Relaxed structures from a DFT study of these cases:
- a Ga dangling bond (backed by three N) with added OH near the interface of SiO2 on the polar faces of GaN
- a Ga dangling bond (backed by three N) near the interface of SiO2 on the polar faces of GaN

They can include metastable forms and reference structures, such as a clean host or a free molecule. Learned potentials proposed many of the starting structures, and made any amorphous part.

A periodic cell (Ga79H6N75O74Si33, charge +1, net moment 1 μB), relaxed in r2SCAN:
267
Lattice="11.4786 0 0 -0.4415 11.4701 0 0.483 -0.349 25.1699" pbc="T T T"
N 2.292 8.859 0.426
N 8.446 7.215 0.503
N 4.581 11.122 0.597
N 9.367 4.194 0.694
N 6.237 4.892 0.741
N 3.213 5.743 0.708
N 0.105 6.491 0.705
N 5.399 8.02 0.678
N 1.874 0.469 0.839
N 0.996 3.478 0.842
N 10.695 9.571 0.817
N 7.705 10.362 0.835
N 10.3 1.198 0.899
N 7.181 1.934 0.891
N 4.096 2.731 0.959
Ga 10.239 7.743 1.243
Ga 4.06 9.354 1.208
Ga 3.704 0.89 1.34
Ga 8.003 5.445 1.261
Ga 1.867 7.072 1.252
Ga 7.184 8.557 1.319
Ga 1.014 10.096 1.306
Ga 6.745 0.121 1.379
Ga 8.962 2.441 1.425
Ga 2.749 4.006 1.427
Ga 11.109 4.75 1.351
Ga 4.985 6.215 1.366
Ga 0.549 1.712 1.489
Ga 5.866 3.195 1.518
Ga 9.439 10.896 1.481
N 1.884 7.046 3.24
N 10.233 7.777 3.236
N 4.077 9.317 3.213
N 6.737 0.122 3.34
N 3.664 0.891 3.322
N 11.129 4.727 3.313
N 8.041 5.499 3.253
N 4.971 6.259 3.309
N 7.172 8.539 3.277
N 1.005 10.068 3.272
N 0.567 1.68 3.412
N 8.934 2.439 3.38
N 5.854 3.193 3.435
N 2.752 3.98 3.362
N 9.399 10.846 3.406
Ga 3.201 5.772 3.941
Ga 0.105 6.527 3.892
Ga 8.49 7.263 3.931
Ga 5.398 8.05 3.923
Ga 2.335 8.813 3.922
Ga 10.723 9.541 3.935
Ga 1.897 0.374 3.95
Ga 10.27 1.169 4.01
Ga 7.176 1.898 4.006
Ga 4.069 2.678 3.993
Ga 0.984 3.476 3.986
Ga 9.356 4.24 3.953
Ga 6.298 5 3.978
Ga 7.62 10.316 3.97
Ga 4.53 11.077 3.95
N 1.878 0.367 5.903
N 7.16 1.905 5.946
N 4.063 2.684 5.946
N 0.981 3.46 5.92
N 9.347 4.237 5.906
N 6.282 5 5.931
N 3.214 5.754 5.893
N 0.111 6.523 5.869
N 8.484 7.272 5.897
N 5.407 8.041 5.903
N 2.338 8.813 5.888
N 10.722 9.552 5.89
N 7.617 10.317 5.93
N 4.531 11.078 5.914
N 10.265 1.155 5.954
Ga 3.635 0.878 6.542
Ga 0.573 1.661 6.542
Ga 8.927 2.441 6.539
Ga 11.123 4.732 6.51
Ga 1.892 7.026 6.504
Ga 10.248 7.788 6.53
Ga 6.732 0.119 6.578
Ga 5.845 3.209 6.551
Ga 2.737 3.985 6.55
Ga 8.033 5.505 6.588
Ga 4.96 6.266 6.586
Ga 7.168 8.542 6.576
Ga 4.095 9.308 6.578
Ga 0.994 10.064 6.556
Ga 9.395 10.819 6.552
N 11.111 4.713 8.449
N 1.925 7.008 8.441
N 6.737 0.12 8.539
N 3.626 0.874 8.485
N 0.59 1.65 8.484
N 8.92 2.432 8.469
N 5.842 3.212 8.497
N 2.711 3.983 8.498
N 10.239 7.784 8.485
N 7.177 8.545 8.545
N 0.996 10.048 8.52
N 9.419 10.806 8.506
N 8.011 5.498 8.553
N 4.96 6.255 8.566
N 4.113 9.306 8.556
Ga 4.053 2.683 9.04
Ga 0.141 6.51 8.991
Ga 10.279 1.162 9.056
Ga 7.164 1.927 9.137
Ga 0.938 3.441 9.13
Ga 9.351 4.205 9.125
Ga 2.323 8.77 9.137
Ga 1.879 0.359 9.194
Ga 6.253 4.965 9.247
Ga 3.194 5.731 9.212
Ga 8.492 7.271 9.207
Ga 5.441 8.018 9.228
Ga 10.73 9.527 9.206
Ga 7.659 10.332 9.187
Ga 4.515 11.124 9.169
N 10.289 1.195 10.937
N 4.018 2.706 10.925
N 0.21 6.524 10.855
N 7.145 1.94 11.076
N 0.845 3.448 11.115
N 9.334 4.199 11.063
N 2.368 8.735 11.08
N 7.728 10.369 11.132
N 1.883 0.315 11.15
N 3.196 5.663 11.201
N 8.485 7.261 11.186
N 5.459 8.037 11.248
N 10.767 9.464 11.245
N 4.481 11.16 11.167
N 6.209 4.94 11.255
Ga 4.099 9.338 11.514
Ga 2.648 3.831 11.616
Ga 11.075 4.848 11.57
Ga 6.763 0.162 11.721
Ga 8.943 2.397 11.68
Ga 5.741 3.098 11.729
Ga 10.326 7.59 11.676
Ga 9.544 10.918 11.698
Ga 3.598 1.061 11.825
Ga 0.536 1.56 11.832
Ga 8.004 5.44 11.789
Ga 1.861 6.972 11.812
Ga 7.253 8.623 11.911
Ga 1.085 10.003 11.869
Ga 4.917 6.244 11.985
O 2.22 2.235 12.969
O 10.628 6.042 13.041
O 10.971 0.288 13.221
O 5 2.144 13.226
H 1.644 6.94 13.321
O 8.979 2.001 13.449
O 6.675 -0.114 13.471
O 8.195 5.298 13.577
O 1.552 9.821 13.61
O 7.391 8.966 13.701
O 4.841 6.366 13.803
H 2.383 2.304 13.928
Si 9.851 0.93 14.28
Si 9.62 5.588 14.251
Si 7.085 10.39 14.431
Si 5.032 2.504 14.82
O 8.513 11.139 14.79
O 6.097 3.725 14.927
O 3.231 8.132 14.866
Si 2.426 9.541 14.922
O 10.187 4.272 14.974
O 3.561 10.713 14.972
Si 3.958 6.707 15.115
O 3.523 2.999 15.242
O 2.804 5.533 15.246
O 9.65 6.854 15.263
O 10.631 1.699 15.474
O 1.027 3.52 15.706
O 6.109 10.292 15.736
O 5.433 1.27 15.771
Si 2.522 4.095 15.93
Si 10.927 3.224 15.951
Si 4.751 11.142 15.996
O 7.4 5.903 16.053
Si 6.827 4.375 16.215
O 1.548 9.572 16.266
Si 8.561 6.999 16.441
O 4.776 6.787 16.548
O 8.227 8.578 16.639
O 7.959 3.346 16.719
O 10.532 9.927 16.861
O 5.682 4.485 17.362
O 10.397 3.373 17.49
O 2.73 4.201 17.497
Si 0.528 9.622 17.495
Si 9.051 9.702 17.489
O 4.242 10.852 17.5
O 8.144 11.028 17.688
Si 5.306 5.982 17.884
O 9.161 6.53 17.868
Si 8.864 3.246 18.071
O 0.545 8.198 18.29
O 0.973 10.817 18.516
O 6.643 6.503 18.687
O 8.6 1.867 18.853
Si 2.796 4.923 18.93
Si 4.905 -0.14 19.032
Si 8.04 0.36 19.006
O 4.11 5.877 18.963
O 9.387 9.224 19.007
O 6.448 0.311 19.15
O 8.401 4.422 19.096
Si 8.176 6.031 19.062
O 1.492 5.842 19.187
O 4.021 1.199 19.287
Si 1.013 7.338 19.586
O 2.928 3.693 19.946
Si 1.226 -0.105 20.04
O 4.058 10.083 20.015
O 2.285 8.092 20.236
O 1.654 1.443 20.25
Si 3.135 2.134 20.279
O 8.177 11.113 20.348
Si 9.458 10.133 20.356
O 8.626 6.674 20.463
O 10.726 11.129 20.451
O 11.261 7.161 20.646
Si 2.891 9.417 20.939
O 1.715 10.521 21.055
Si 9.804 7.401 21.303
O 9.525 8.989 21.483
O 3.94 2.214 21.677
O 5.375 0.065 22.319
O 3.254 8.967 22.469
Si 4.817 1.488 22.798
O 9.685 6.776 22.824
O 5.726 8.964 23.398
O 4.921 4.475 23.493
O 11.063 4.583 23.532
O 1.134 7.64 23.483
O 9.76 2.229 23.615
O 6.028 2.255 23.573
O 8.366 4.43 23.62
O 2.323 5.034 23.553
O 6.973 6.563 23.643
O 1.112 1.197 23.724
O 7.777 -0.239 23.799
O 4.274 6.909 23.784
O 8.307 8.64 23.816
Si 2.285 8.708 23.765
Ga 5.592 10.701 23.775
O 9.903 10.656 23.821
O 3.696 1.007 23.935
Ga 0.757 5.898 23.909
Si 8.53 7.055 23.927
O 1.61 10.195 23.869
Si 9.787 3.77 24.036
Ga 6.609 4.032 23.959
Ga 10.846 0.897 24.09
Si 3.77 5.383 24.08
Si 5.733 7.56 24.073
Si 2.295 0.274 24.247
Si 8.435 10.173 24.232
H 7.639 1.551 25.035
H 1.489 3.077 24.987
H 11.124 9.343 24.97
H 4.663 2.411 25.114

A periodic cell (Ga79H6N75O74Si33), relaxed in r2SCAN:
267
Lattice="11.4786 0 0 -0.4415 11.4701 0 0.483 -0.349 25.1699" pbc="T T T"
N 2.314 8.864 0.425
N 8.47 7.219 0.508
N 4.608 11.133 0.594
N 9.394 4.199 0.693
N 6.264 4.898 0.735
N 3.237 5.75 0.71
N 0.129 6.495 0.711
N 5.424 8.031 0.68
N 1.902 0.478 0.841
N 1.025 3.484 0.842
N 10.723 9.579 0.816
N 7.733 10.373 0.838
N 10.328 1.203 0.897
N 7.211 1.942 0.886
N 4.129 2.741 0.959
Ga 10.266 7.752 1.248
Ga 4.086 9.367 1.209
Ga 3.735 0.901 1.34
Ga 8.028 5.449 1.264
Ga 1.894 7.078 1.254
Ga 7.212 8.566 1.323
Ga 1.042 10.104 1.309
Ga 6.771 0.132 1.382
Ga 8.99 2.446 1.427
Ga 2.779 4.012 1.429
Ga 11.136 4.753 1.356
Ga 5.014 6.22 1.364
Ga 0.577 1.719 1.493
Ga 5.899 3.205 1.519
Ga 9.468 10.904 1.486
N 1.918 7.062 3.235
N 10.267 7.791 3.236
N 4.113 9.334 3.211
N 6.774 0.138 3.343
N 3.701 0.905 3.319
N 11.164 4.737 3.313
N 8.078 5.511 3.252
N 5.011 6.271 3.306
N 7.211 8.55 3.276
N 1.04 10.082 3.27
N 0.6 1.69 3.414
N 8.969 2.451 3.378
N 5.894 3.207 3.433
N 2.788 3.993 3.362
N 9.436 10.858 3.409
Ga 1.935 0.388 3.948
Ga 3.238 5.79 3.934
Ga 0.14 6.541 3.889
Ga 8.527 7.273 3.939
Ga 5.435 8.065 3.916
Ga 2.37 8.829 3.919
Ga 10.759 9.553 3.941
Ga 10.301 1.183 4.014
Ga 7.214 1.917 4.014
Ga 4.11 2.693 3.988
Ga 1.019 3.488 3.987
Ga 9.39 4.252 3.956
Ga 6.339 5.012 3.983
Ga 7.656 10.329 3.969
Ga 4.566 11.095 3.954
N 1.93 0.386 5.9
N 4.115 2.703 5.936
N 1.024 3.472 5.921
N 9.391 4.251 5.904
N 6.337 5.012 5.935
N 3.261 5.784 5.879
N 0.156 6.541 5.856
N 8.533 7.28 5.905
N 5.457 8.062 5.888
N 2.381 8.837 5.881
N 10.769 9.565 5.894
N 7.661 10.33 5.924
N 4.576 11.104 5.919
N 10.299 1.17 5.958
N 7.207 1.93 5.954
Ga 3.684 0.909 6.541
Ga 0.612 1.663 6.526
Ga 2.794 4.01 6.517
Ga 11.164 4.756 6.498
Ga 1.931 7.049 6.496
Ga 10.3 7.797 6.542
Ga 9.438 10.826 6.548
Ga 6.789 0.14 6.57
Ga 8.973 2.467 6.558
Ga 5.888 3.227 6.566
Ga 8.089 5.512 6.612
Ga 5.018 6.287 6.566
Ga 7.218 8.555 6.573
Ga 4.144 9.323 6.562
Ga 1.041 10.085 6.555
N 11.161 4.743 8.426
N 1.959 7.056 8.427
N 6.806 0.15 8.525
N 3.684 0.926 8.5
N 0.626 1.638 8.474
N 8.969 2.466 8.495
N 5.876 3.236 8.523
N 2.778 4.033 8.452
N 5.037 6.285 8.533
N 10.301 7.793 8.495
N 7.233 8.559 8.539
N 4.168 9.329 8.536
N 1.046 10.089 8.528
N 9.461 10.809 8.499
N 8.085 5.499 8.585
Ga 10.293 1.16 9.034
Ga 1.003 3.469 9.014
Ga 0.195 6.515 9.029
Ga 7.206 1.957 9.149
Ga 4.077 2.751 9.074
Ga 3.259 5.798 9.147
Ga 2.374 8.811 9.125
Ga 4.587 11.147 9.115
Ga 1.952 0.384 9.171
Ga 9.449 4.228 9.198
Ga 8.55 7.287 9.214
Ga 5.498 8.04 9.211
Ga 10.776 9.539 9.212
Ga 7.704 10.342 9.183
Ga 6.311 4.996 9.253
N 10.288 1.155 10.941
N 0.947 3.403 10.922
N 0.284 6.508 10.897
N 3.989 2.813 10.993
N 7.167 1.973 11.098
N 3.278 5.806 11.087
N 2.418 8.845 11.066
N 7.76 10.37 11.126
N 4.572 11.187 11.087
N 9.483 4.208 11.153
N 8.54 7.276 11.186
N 5.513 8.068 11.241
N 10.819 9.47 11.22
N 1.979 0.398 11.261
N 6.269 4.972 11.272
Ga 0.547 1.639 11.436
Ga 4.17 9.38 11.478
Ga 2.628 4.069 11.604
Ga 6.838 0.173 11.724
Ga 3.783 1.061 11.737
Ga 8.983 2.418 11.716
Ga 5.763 3.143 11.737
Ga 10.388 7.578 11.694
Ga 9.556 10.866 11.743
Ga 11.312 4.827 11.773
Ga 8.095 5.446 11.788
Ga 1.942 7.061 11.763
Ga 7.304 8.625 11.909
Ga 1.098 10.034 11.9
Ga 4.96 6.287 11.97
O 1.45 4.45 13.065
O 10.613 6.156 13.101
O 4.897 2.044 13.197
O 10.731 0.016 13.336
H 1.772 7.102 13.275
O 8.864 1.896 13.444
O 6.106 11.227 13.432
O 8.185 5.328 13.589
O 1.425 9.722 13.644
H 1.7 5.105 13.74
O 7.404 8.939 13.713
O 4.718 6.351 13.797
Si 9.707 0.827 14.319
Si 9.608 5.615 14.272
Si 6.97 10.325 14.451
Si 4.928 2.425 14.799
O 6.019 3.64 14.889
O 10.169 4.261 14.945
O 3.134 8.095 14.981
Si 2.31 9.494 14.951
O 3.426 10.684 14.969
O 8.277 11.169 14.961
Si 3.869 6.665 15.14
O 3.447 2.951 15.201
O 2.706 5.484 15.288
O 9.603 6.823 15.346
O 10.53 1.657 15.451
O 5.355 1.198 15.748
O 5.94 10.165 15.709
O 0.948 3.451 15.81
Si 10.842 3.172 15.938
Si 2.453 3.999 15.936
Si 4.63 11.078 15.984
O 7.329 5.826 16.059
Si 6.745 4.296 16.186
O 1.431 9.57 16.291
Si 8.472 6.932 16.477
O 4.706 6.707 16.564
O 7.865 3.261 16.703
O 8.103 8.502 16.681
O 10.405 9.887 16.871
O 5.607 4.403 17.342
O 10.288 3.321 17.475
O 2.732 4.102 17.498
Si 0.405 9.603 17.509
Si 8.928 9.645 17.502
O 4.138 10.818 17.499
O 7.992 10.945 17.717
Si 5.231 5.89 17.892
O 9.073 6.463 17.904
Si 8.766 3.171 18.059
O 0.453 8.176 18.3
O 0.837 10.803 18.533
O 6.56 6.414 18.709
O 8.512 1.795 18.851
Si 2.717 4.846 18.919
Si 4.794 -0.17 19.028
Si 7.925 0.3 19.027
O 4.046 5.78 18.983
O 9.297 9.181 19.019
O 8.302 4.338 19.097
O 1.416 5.791 19.112
Si 8.092 5.949 19.088
O 6.334 0.285 19.174
O 3.906 1.167 19.273
Si 0.947 7.279 19.558
O 2.779 3.636 19.967
O 3.946 10.052 20.003
Si 1.122 -0.167 20.076
O 2.239 7.998 20.212
Si 3.057 2.088 20.31
O 1.594 1.358 20.351
Si 9.362 10.088 20.368
O 8.066 11.05 20.368
O 8.563 6.59 20.487
O 10.613 11.104 20.479
O 11.203 7.096 20.629
Si 2.808 9.338 20.922
O 1.579 10.382 21.049
Si 9.751 7.342 21.295
O 9.459 8.928 21.476
O 3.943 2.202 21.657
O 5.344 0.046 22.32
O 3.228 8.905 22.437
Si 4.834 1.49 22.788
O 9.672 6.75 22.827
O 5.729 8.97 23.395
O 6.059 2.247 23.545
O 4.931 4.477 23.496
O 11.079 4.589 23.53
O 1.114 7.66 23.511
O 9.79 2.231 23.611
O 8.378 4.418 23.622
O 2.339 5.057 23.552
O 6.984 6.569 23.648
O 1.133 1.194 23.721
O 7.8 -0.241 23.789
O 4.29 6.918 23.794
O 8.324 8.641 23.83
Si 2.296 8.703 23.768
Ga 5.611 10.713 23.763
O 9.924 10.655 23.814
O 3.71 1.056 23.945
Ga 0.769 5.905 23.919
Si 8.538 7.055 23.94
O 1.672 10.212 23.862
Si 9.805 3.772 24.037
Ga 6.617 4.011 23.954
Ga 10.869 0.896 24.093
Si 3.79 5.391 24.082
Si 5.748 7.57 24.078
Si 8.457 10.176 24.236
Si 2.328 0.29 24.252
H 7.665 1.559 25.03
H 1.517 3.082 24.988
H 11.149 9.348 24.969
H 4.692 2.416 25.114

A periodic cell (Ga79H6N75O74Si33, charge +2), relaxed in r2SCAN:
267
Lattice="11.4786 0 0 -0.4415 11.4701 0 0.483 -0.349 25.1699" pbc="T T T"
N 2.286 8.856 0.423
N 8.44 7.212 0.502
N 4.575 11.12 0.596
N 9.361 4.192 0.694
N 6.231 4.892 0.739
N 3.207 5.742 0.707
N 0.099 6.489 0.701
N 5.393 8.018 0.675
N 1.868 0.467 0.838
N 0.99 3.477 0.841
N 10.688 9.568 0.816
N 7.699 10.36 0.836
N 10.294 1.195 0.897
N 7.175 1.933 0.888
N 4.089 2.73 0.955
Ga 1.859 7.071 1.245
Ga 10.232 7.741 1.236
Ga 4.053 9.352 1.202
Ga 3.697 0.888 1.334
Ga 11.103 4.75 1.345
Ga 7.997 5.445 1.256
Ga 7.178 8.555 1.312
Ga 1.008 10.094 1.3
Ga 6.74 0.119 1.373
Ga 8.957 2.439 1.419
Ga 2.742 4.006 1.423
Ga 4.978 6.215 1.362
Ga 0.543 1.711 1.484
Ga 5.86 3.195 1.512
Ga 9.433 10.895 1.476
N 1.879 7.044 3.238
N 10.228 7.775 3.234
N 4.072 9.315 3.211
N 6.732 0.12 3.338
N 3.659 0.889 3.32
N 11.124 4.725 3.311
N 8.035 5.497 3.252
N 4.966 6.257 3.309
N 7.166 8.536 3.275
N 1.001 10.066 3.269
N 0.562 1.678 3.41
N 8.928 2.437 3.377
N 5.849 3.191 3.431
N 2.748 3.978 3.361
N 9.394 10.844 3.405
Ga 1.893 0.372 3.947
Ga 9.352 4.237 3.949
Ga 3.196 5.77 3.939
Ga 0.101 6.525 3.888
Ga 8.485 7.261 3.927
Ga 5.393 8.049 3.921
Ga 2.33 8.811 3.918
Ga 10.719 9.538 3.931
Ga 4.525 11.074 3.947
Ga 10.266 1.166 4.006
Ga 7.172 1.895 4.002
Ga 4.064 2.675 3.991
Ga 0.979 3.474 3.983
Ga 6.293 4.997 3.976
Ga 7.615 10.313 3.965
N 1.873 0.366 5.902
N 7.154 1.903 5.944
N 4.058 2.683 5.945
N 0.976 3.459 5.919
N 9.342 4.236 5.904
N 6.276 4.998 5.929
N 3.209 5.753 5.893
N 0.106 6.522 5.867
N 8.479 7.27 5.896
N 5.401 8.039 5.903
N 2.333 8.812 5.886
N 10.717 9.551 5.888
N 7.611 10.316 5.928
N 4.526 11.077 5.913
N 10.261 1.153 5.952
Ga 3.629 0.878 6.542
Ga 0.567 1.661 6.542
Ga 8.921 2.441 6.538
Ga 11.117 4.733 6.509
Ga 1.885 7.027 6.504
Ga 10.242 7.788 6.528
Ga 6.726 0.118 6.577
Ga 5.839 3.208 6.55
Ga 2.731 3.985 6.551
Ga 8.027 5.504 6.587
Ga 4.954 6.266 6.586
Ga 7.161 8.542 6.575
Ga 4.089 9.308 6.579
Ga 0.988 10.064 6.557
Ga 9.389 10.819 6.55
N 11.107 4.711 8.449
N 1.923 7.006 8.442
N 6.733 0.117 8.538
N 3.622 0.872 8.485
N 0.587 1.648 8.484
N 8.915 2.429 8.468
N 5.837 3.208 8.496
N 2.707 3.981 8.499
N 10.235 7.781 8.482
N 7.172 8.542 8.544
N 0.992 10.046 8.52
N 9.415 10.803 8.505
N 8.007 5.495 8.551
N 4.956 6.253 8.566
N 4.109 9.303 8.556
Ga 4.049 2.68 9.044
Ga 0.136 6.508 8.991
Ga 10.277 1.158 9.058
Ga 7.16 1.923 9.138
Ga 0.934 3.437 9.134
Ga 9.348 4.202 9.126
Ga 2.32 8.768 9.14
Ga 1.877 0.357 9.2
Ga 6.248 4.96 9.249
Ga 3.191 5.727 9.215
Ga 8.489 7.268 9.207
Ga 5.437 8.015 9.232
Ga 10.726 9.523 9.208
Ga 7.656 10.328 9.188
Ga 4.51 11.121 9.173
N 10.286 1.194 10.937
N 4.012 2.705 10.927
N 0.208 6.523 10.855
N 7.141 1.937 11.076
N 0.839 3.447 11.117
N 9.331 4.196 11.062
N 2.366 8.73 11.083
N 7.725 10.364 11.133
N 1.881 0.314 11.155
N 3.194 5.658 11.203
N 8.481 7.258 11.182
N 5.454 8.034 11.248
N 10.762 9.46 11.243
N 4.477 11.158 11.166
N 6.205 4.935 11.253
Ga 4.095 9.337 11.525
Ga 2.64 3.828 11.626
Ga 11.07 4.848 11.577
Ga 6.757 0.16 11.726
Ga 8.936 2.396 11.685
Ga 5.734 3.095 11.737
Ga 10.319 7.587 11.686
Ga 9.537 10.918 11.705
Ga 3.598 1.064 11.843
Ga 0.532 1.558 11.845
Ga 7.997 5.44 11.79
Ga 1.856 6.971 11.813
Ga 7.246 8.618 11.915
Ga 1.077 10.003 11.874
Ga 4.913 6.242 11.993
O 2.211 2.236 12.972
O 10.617 6.05 13.038
O 10.966 0.286 13.219
O 4.989 2.124 13.222
H 1.647 6.913 13.324
O 8.966 1.984 13.447
O 6.666 -0.139 13.469
O 8.191 5.289 13.573
O 1.539 9.812 13.609
O 7.386 8.952 13.701
O 4.841 6.361 13.805
H 2.377 2.31 13.931
Si 9.843 0.921 14.286
Si 9.614 5.585 14.254
Si 7.08 10.374 14.44
Si 5.023 2.492 14.822
O 3.215 8.118 14.847
O 8.508 11.125 14.785
O 6.089 3.712 14.916
Si 2.416 9.531 14.923
O 10.189 4.261 14.953
O 3.556 10.699 14.964
Si 3.95 6.698 15.114
O 3.513 2.987 15.235
O 2.8 5.521 15.235
O 9.642 6.846 15.264
O 10.621 1.693 15.473
O 1.02 3.511 15.699
O 6.1 10.279 15.738
O 5.426 1.256 15.766
Si 10.921 3.22 15.948
Si 2.515 4.086 15.928
O 7.39 5.897 16.042
Si 4.739 11.129 15.997
Si 6.816 4.37 16.207
O 1.54 9.562 16.264
Si 8.549 6.993 16.441
O 4.763 6.787 16.545
O 8.216 8.572 16.632
O 7.948 3.342 16.711
O 10.523 9.917 16.855
O 5.665 4.482 17.347
O 10.385 3.376 17.482
O 2.719 4.197 17.494
Si 0.517 9.613 17.494
Si 9.042 9.694 17.486
O 4.224 10.843 17.498
O 8.135 11.02 17.68
Si 5.293 5.977 17.881
O 9.149 6.523 17.867
Si 8.852 3.241 18.065
O 0.535 8.188 18.286
O 0.959 10.807 18.515
O 6.632 6.495 18.682
O 8.593 1.86 18.842
Si 2.784 4.919 18.928
Si 4.894 -0.144 19.029
Si 8.03 0.354 18.997
O 4.099 5.872 18.959
O 9.379 9.216 19.004
O 6.438 0.308 19.137
O 8.386 4.413 19.091
Si 8.163 6.022 19.061
O 1.481 5.837 19.188
O 4.01 1.194 19.287
Si 1.002 7.332 19.584
O 2.918 3.689 19.942
Si 1.211 -0.111 20.037
O 4.051 10.082 20.018
O 1.635 1.439 20.24
O 2.272 8.089 20.237
Si 3.115 2.128 20.269
O 8.163 11.107 20.341
Si 9.444 10.127 20.352
O 8.614 6.663 20.464
O 10.714 11.118 20.455
O 11.25 7.16 20.646
Si 2.879 9.416 20.933
O 1.706 10.524 21.055
Si 9.792 7.397 21.297
O 9.503 8.983 21.482
O 3.91 2.205 21.678
O 5.391 0.076 22.311
O 3.246 8.974 22.469
Si 4.8 1.489 22.788
O 9.68 6.774 22.824
O 5.713 8.962 23.396
O 4.914 4.47 23.492
O 11.061 4.572 23.533
O 1.127 7.635 23.48
O 9.744 2.222 23.623
O 6.007 2.265 23.567
O 8.364 4.433 23.62
O 2.314 5.025 23.556
O 6.965 6.555 23.642
O 1.108 1.2 23.727
O 7.77 -0.239 23.804
O 4.269 6.902 23.778
O 8.291 8.635 23.82
Si 2.273 8.707 23.757
Ga 5.585 10.699 23.772
O 9.898 10.65 23.824
O 3.696 0.985 23.932
Ga 0.748 5.895 23.898
Si 8.524 7.051 23.921
O 1.59 10.19 23.873
Si 9.782 3.765 24.033
Ga 6.608 4.045 23.952
Ga 10.84 0.893 24.081
Si 3.76 5.38 24.078
Si 5.726 7.557 24.068
Si 2.286 0.268 24.242
Si 8.428 10.169 24.229
H 7.638 1.549 25.032
H 1.481 3.077 24.986
H 11.117 9.342 24.968
H 4.656 2.409 25.11
